Simulation summary

Formula  Symmetry  System  Method  Result
RuTi intermetallic  #221  vacancy-assisted iron migration, substitutional on the Ru site, paired with V_Ru  optB86b-vdW on r²SCAN geometries  magnetic moment of Fe (at the transition state) 0 μB
RhSi  Pnma  Fe on Rh's site  PBEsol on r²SCAN geometries  magnetic moment of Fe 1.05 μB
NbSi2  P6222  Fe migration by the interstitial mechanism  PBEsol on r²SCAN geometries  magnetic moment of Fe (in the lowest state) 0 μB
Ti₂AlC (titanium aluminum carbide)  #194  Fe_Ti  optB86b-vdW on r²SCAN geometries  magnetic moment of Fe 1.28 μB
VN (vanadium nitride)  #187  vacancy-assisted iron migration, on the V sublattice, in a pair with one V vacancy  optB86b-vdW on r²SCAN geometries  magnetic moment of Fe (at the transition state) 1.97 μB
Ti₂AlN (titanium aluminum nitride)  #194  Feᵢ diffusion  DFT-r2SCAN  magnetic moment of Fe (in the lowest state) 2.07 μB; relaxation volume (in the lowest state) 9.6 Å³; shortest Fe-Al distance (in the lowest state) 2.20 Å; shortest Fe-Ti distance (in the lowest state) 2.55 Å
W  #223  vacancy-assisted iron migration, substitutional on the W site, paired with V_W  optB86b-vdW on r²SCAN geometries  magnetic moment of Fe (in the lowest state) 1.48 μB
Pt  #225  Fe impurity on the (111) surface, stepped (332) slab, no reconstruction, step type: B (close-packed, triangular microfacet), terrace width: 12.8 Å, coverage: 1 Fe per 8.3 Å of step, adatom site: terrace hcp  DFT-PBEsol  magnetic moment of Fe 3.3 μB
Ti  #194  vacancy-assisted iron migration, substitutional on the Ti site, paired with V_Ti  DFT-r2SCAN  magnetic moment of Fe (at the transition state) 2.55 μB; relaxation volume (at the transition state) -11.2 Å³; shortest Fe-Ti distance (at the transition state) 2.39 Å